| Crystal | Space group | Method | Result |
|---|---|---|---|
| Pt₆MgSb | P4/mmm, #123 | DFT (r2SCAN) | imaginary dielectric function ε2 (interband only) at 0.5 eV 13; imaginary dielectric function ε2 (interband only) at 0.75 eV 21; imaginary dielectric function ε2 (interband only) at 1 eV 38; imaginary dielectric function ε2 (interband only) at 1.25 eV 34; imaginary dielectric function ε2 (interband only) at 1.5 eV 28; imaginary dielectric function ε2 (interband only) at 2 eV 42 |
| Rh₂Sr₂P | C2/c, #15 | DFT (r2SCAN) | imaginary dielectric function ε2 (interband only) at 0.5 eV 22; imaginary dielectric function ε2 (interband only) at 0.75 eV 28; imaginary dielectric function ε2 (interband only) at 1 eV 34; imaginary dielectric function ε2 (interband only) at 1.25 eV 24; imaginary dielectric function ε2 (interband only) at 1.5 eV 16; imaginary dielectric function ε2 (interband only) at 2 eV 18 |
| PtSbS | P213 | DFT (r2SCAN) | imaginary dielectric function ε2 (interband only) at 0.5 eV 95; imaginary dielectric function ε2 (interband only) at 0.75 eV 38; imaginary dielectric function ε2 (interband only) at 1 eV 27; imaginary dielectric function ε2 (interband only) at 1.25 eV 14; imaginary dielectric function ε2 (interband only) at 1.5 eV 11; imaginary dielectric function ε2 (interband only) at 2 eV 8.3 |
| Ca2RhPdSn4 | Amm2 | DFT (r2SCAN) | imaginary dielectric function ε2 (interband only) at 3 eV 13; imaginary dielectric function ε2 (interband only) at 5 eV 7.5 |
| Zn₃Pd₄Sr₂Ge | P-4m2, #115 | DFT (r2SCAN) | imaginary dielectric function ε2 (interband only) at 3 eV 6.5; imaginary dielectric function ε2 (interband only) at 5 eV 4.5 |
| Pt₃Si | P4/mbm, #127 | DFT (r2SCAN) | imaginary dielectric function ε2 (interband only) at 3 eV 17; imaginary dielectric function ε2 (interband only) at 5 eV 8.4 |
| Rh₅NbSc₂B₂ | P4/mbm, #127 | DFT (r2SCAN) | imaginary dielectric function ε2 (interband only) at 0.5 eV 37; imaginary dielectric function ε2 (interband only) at 0.75 eV 31; imaginary dielectric function ε2 (interband only) at 1 eV 29; imaginary dielectric function ε2 (interband only) at 1.25 eV 23; imaginary dielectric function ε2 (interband only) at 1.5 eV 21; imaginary dielectric function ε2 (interband only) at 2 eV 22 |
| AgPd₂Ba | R-3m, #166 | DFT (r2SCAN) | imaginary dielectric function ε2 (interband only) at 3 eV 8.5; imaginary dielectric function ε2 (interband only) at 5 eV 4.4 |
| Cu₃Rh₄Sb | I4/mmm, #139 | DFT (r2SCAN) | imaginary dielectric function ε2 (interband only) at 3 eV 14; imaginary dielectric function ε2 (interband only) at 5 eV 5.6 |
| Mn₂ThGe₂ | I4/mmm, #139 | DFT (r2SCAN) | imaginary dielectric function ε2 (interband only) at 0.5 eV 42; imaginary dielectric function ε2 (interband only) at 0.75 eV 38; imaginary dielectric function ε2 (interband only) at 1 eV 24; imaginary dielectric function ε2 (interband only) at 1.25 eV 19; imaginary dielectric function ε2 (interband only) at 1.5 eV 22; imaginary dielectric function ε2 (interband only) at 2 eV 22 |
| SnAu₆Mg | P4/mmm, #123 | DFT (r2SCAN) | imaginary dielectric function ε2 (interband only) at 3 eV 7.5; imaginary dielectric function ε2 (interband only) at 5 eV 5.1 |
| AgSr₄ | Pm-3m, #221 | DFT (r2SCAN) | imaginary dielectric function ε2 (interband only) at 3 eV 2.3; imaginary dielectric function ε2 (interband only) at 5 eV 1.3 |
| ZnPdIr₈B₆ | Pmmm, #47 | DFT (r2SCAN) | imaginary dielectric function ε2 (interband only) at 0.5 eV 51; imaginary dielectric function ε2 (interband only) at 0.75 eV 35; imaginary dielectric function ε2 (interband only) at 1 eV 24; imaginary dielectric function ε2 (interband only) at 1.25 eV 20; imaginary dielectric function ε2 (interband only) at 1.5 eV 16; imaginary dielectric function ε2 (interband only) at 2 eV 15 |
| RuAcPN | P4/nmm, #129 | DFT (r2SCAN) | imaginary dielectric function ε2 (interband only) at 3 eV 7.3; imaginary dielectric function ε2 (interband only) at 5 eV 7.8 |
| SnIn | P2₁/m, #11 | DFT (r2SCAN) | imaginary dielectric function ε2 (interband only) at 3 eV 6.0; imaginary dielectric function ε2 (interband only) at 5 eV 2.0 |
| SrIr2Ga9 | P6/mmm | DFT (r2SCAN) | imaginary dielectric function ε2 (interband only) at 3 eV 20; imaginary dielectric function ε2 (interband only) at 5 eV 7.5 |
| Rh₆Mg₅Sb | Immm, #71 | DFT (r2SCAN) | imaginary dielectric function ε2 (interband only) at 3 eV 9.4; imaginary dielectric function ε2 (interband only) at 5 eV 7.1 |
| Ir₃Ge₂ | Cmcm, #63 | DFT (r2SCAN) | imaginary dielectric function ε2 (interband only) at 0.5 eV 12; imaginary dielectric function ε2 (interband only) at 0.75 eV 16; imaginary dielectric function ε2 (interband only) at 1 eV 27; imaginary dielectric function ε2 (interband only) at 1.25 eV 24; imaginary dielectric function ε2 (interband only) at 1.5 eV 21; imaginary dielectric function ε2 (interband only) at 2 eV 20 |
| Ir₅Ti₄Hf | P4/mmm, #123 | DFT (r2SCAN) | imaginary dielectric function ε2 (interband only) at 3 eV 22; imaginary dielectric function ε2 (interband only) at 5 eV 15 |
| Zn₄Pt₃Pd₂ | P-3m1, #164 | DFT (r2SCAN) | imaginary dielectric function ε2 (interband only) at 3 eV 8.9; imaginary dielectric function ε2 (interband only) at 5 eV 6.2 |
| In₃Se | R-3m, #166 | r²SCAN+rVV10 | imaginary dielectric function ε2 (interband only) at 3 eV 13; imaginary dielectric function ε2 (interband only) at 5 eV 3.8 |
| GaZr₂Y | Cmcm, #63 | DFT (r2SCAN) | imaginary dielectric function ε2 (interband only) at 3 eV 13; imaginary dielectric function ε2 (interband only) at 5 eV 6.0 |
| In₂Y₆BO | Fm-3m, #225 | DFT (r2SCAN) | imaginary dielectric function ε2 (interband only) at 0.5 eV 0.00; imaginary dielectric function ε2 (interband only) at 0.75 eV 1.7; imaginary dielectric function ε2 (interband only) at 1 eV 18; imaginary dielectric function ε2 (interband only) at 1.25 eV 31; imaginary dielectric function ε2 (interband only) at 1.5 eV 23; imaginary dielectric function ε2 (interband only) at 2 eV 17 |
| Tm5Ru2 | C2/c | DFT (r2SCAN) | imaginary dielectric function ε2 (interband only) at 0.5 eV 71; imaginary dielectric function ε2 (interband only) at 0.75 eV 47; imaginary dielectric function ε2 (interband only) at 1 eV 34; imaginary dielectric function ε2 (interband only) at 1.25 eV 24; imaginary dielectric function ε2 (interband only) at 1.5 eV 21; imaginary dielectric function ε2 (interband only) at 2 eV 21 |